Calculations on orthorhombic TiGaGe(010) (Cmcm, no. 63) with r2SCAN yield a surface energy per unit area of 1.1 J m-2.
Calculations on the (11-1) surface of Cu2In2SiS6 (Cc) with r²SCAN+rVV10 yield a surface energy per unit area of 0.5 J m-2.
With r²SCAN+rVV10, we obtain for orthorhombic AgZnGaTe3(010) (C222_1, no. 20) a surface energy per unit area of 0.5 J m-2.
Calculations on the (13-1) surface of Ag2SbSe3 (C2/m) with r²SCAN+rVV10 (remark: perhaps lowered by a distortion) yield a surface energy per unit area of 0.2 J m-2.
Calculations on monoclinic AgPS3(110) (C2/m, no. 12) with r²SCAN+rVV10 yield a surface energy per unit area of 0.2 J m-2.
With r2SCAN, we obtain for orthorhombic NaAu2Ga(201) (Pnma, no. 62) a surface energy per unit area of 0.6 J m-2.
With r2SCAN, we obtain for cubic perovskite PbHfO3(211) (remark: perhaps lowered by a distortion) a surface energy per unit area of 1.0 J m-2.
With r2SCAN, we obtain for rhombohedral MgZrO3(11-26) (R3c, no. 161) a surface energy per unit area of 1.8 J m-2.
With r²SCAN+U+rVV10, we obtain for monoclinic ZnMnCl4(001) (P2_1/c, no. 14) a surface energy per unit area of 0.2 J m-2.
Calculations on orthorhombic LiGdO2(011) (Pnma, no. 62) with r2SCAN yield a surface energy per unit area of 0.9 J m-2.
Calculations on rhombohedral Ca2Pd3(01-15) (R-3m, no. 166) with r²SCAN+rVV10 yield a surface energy per unit area of 0.8 J m-2.
With r2SCAN, we obtain for trirutile NiTa2O6(100) a surface energy per unit area of 1.4 J m-2.
Calculations on orthorhombic MgNi2Sn2(113) (Pmmn, no. 59) (no spin) with r2SCAN yield a surface energy per unit area of 1.1 J m-2.
With r2SCAN, we obtain for trigonal La2GdO3(10-11) (P-3m1, no. 164) a surface energy per unit area of 1.0 J m-2.
Calculations on Heusler TbCu2In(211) with r²SCAN+rVV10 yield a surface energy per unit area of 1.6 J m-2.
Calculations on hexagonal Sm3TiSb5(11-21) (P6_3/mcm, no. 193) with PBEsol yield a surface energy per unit area of 0.9 J m-2.